We ran r2SCAN+rVV10 on SbAs3Se6 (#11) and found that its bandgap pressure coefficient αP is -1.7 meV/GPa, its computed ∂Eg/∂(ln V) is 0.04 eV, its computed slope of the minimum direct gap vs. ln(V/V0) is 0.90 eV and its bulk modulus is 23.9 GPa.
When RbMg2Cd2Sb3 (#115) is calculated with hybrid DFT (HSE06), the computed min. direct gap is 0.98 eV, the computed Eg^SOC is 0.77 eV and the computed minimum vertical band gap in the presence of SOC is 0.80 eV.
When CaIr2P (#141) is calculated with DFT (r2SCAN), the density of states at the Fermi energy is 0.20 per eV per atom.
When MgRuGa5 (#123) is calculated with DFT (r2SCAN), the E_form is -0.2 eV per atom.
When Co2RhCl8 (C2/m) is calculated with r2SCAN+U+rVV10, the average Bader charge of Co is 1.26 e, the average Bader charge of Rh is 1.13 e and the average Bader charge of Cl is -0.46 e.
When BaLaInS4 (#11) is calculated with r2SCAN+rVV10, the nearest-neighbour In–S distance is 2.41 angstrom, the nearest-neighbour La–S distance is 2.90 angstrom and the nearest-neighbour Ba–S distance is 3.02 angstrom.
We ran DFT (r2SCAN) on LaNi2Au3 (#191) and found that its interband imaginary permittivity ε″ at 0.5 eV is 98, its interband imaginary permittivity ε″ at 0.75 eV is 105, its interband imaginary permittivity ε″ at 1 eV is 56, its interband imaginary permittivity ε″ at 1.25 eV is 32, its interband imaginary permittivity ε″ at 1.5 eV is 24 and its interband imaginary permittivity ε″ at 2 eV is 17.
When GdYAg2Se4 (#35) is calculated with DFT (r2SCAN), the electron effective mass along c is 0.37 mₑ, the effective electron mass in the a direction is 0.44 mₑ and the electron effective mass along b is 0.45 mₑ.
We ran r2SCAN+rVV10 on RbZnI3 (#36) and found that its computed VBM–CBM gap is 3.5 eV.
When SrPd4Bi12 (#204) is calculated with r2SCAN+rVV10, the 4d-projected electron count per Pd site in the occupied bands is 9.3, the occupied Pd 4d band center relative to the Fermi level is -3.54 eV, the 6s-projected electron count per Bi site in the occupied bands is 1.9, the occupied Bi 6s band center relative to the Fermi level is -11.03 eV, the 6p-projected electron count per Bi site in the occupied bands is 3.2 and the occupied Bi 6p band center relative to the Fermi level is -2.89 eV.
We ran DFT (r2SCAN) on RhSbP (#14) and found that its average Bader charge of Rh is -0.29 e, its average Bader charge of Sb is 0.51 e and its average Bader charge of P is -0.22 e.
We ran DFT (r2SCAN) on MnFeAl (Pnma) and found that its nearest-neighbour Fe–Al distance is 2.46 angstrom and its nearest-neighbour Mn–Fe distance is 2.56 angstrom.
We ran DFT (r2SCAN) on Ce3Y5N8 (#166) and found that its net magnetic moment μ is 0.1 Bohr magnetons per atom.
We ran DFT (r2SCAN) on Zr6As2S (#12) and found that its modulus of rigidity is 57.1 GPa, its modulus of elasticity in tension is 149 GPa, its Poisson ratio (ν) is 0.31, its density is 6.70 g/cc, its bulk modulus is 125 GPa and its Ranganathan–Ostoja-Starzewski anisotropy index is 1.6.
We ran DFT (r2SCAN) on Mg3CuGa2 (#72) and found that its 450 nm reflectance is 75 %, its 550 nm reflectance is 73 %, its 633 nm reflectance is 66 % and its 650 nm reflectance is 66 %.
When Tl2BaMnCl6 (P21/c) is calculated with r2SCAN+U+rVV10, the computed min. direct gap is 4.23 eV and the computed Eg^SOC is 3.85 eV.